First-principles data

Formula & Case & Functional & Remark & ¹⁷O QCC (C_Q) [MHz] \\
\hline
non-crystalline InGaZnO4 formed by cooling at 270 kelvin per picosecond & O atom (bonded to 2 In, 1 Ga and 1 Zn; 3.14 Å from the defect) at interstitial H (charge -1; as a hydroxyl; nearest metals Ga at 2.5 Å, Ga at 2.6 Å, Zn at 2.6 Å, Ga at 2.8 Å and Zn at 2.9 Å) & LAK on r2SCAN geometries & such values missed their lab check; a learned potential made the glass; it may ionize in a larger cell; metals trap two of the electrons, and in HSE06 such forms are almost never as stable as charge +1 & -2.53 \\